DFT results

Rh6Mg5Si(010) slab (Cmmm), 12.9 Å film by r²SCAN => electron work function 4.14 eV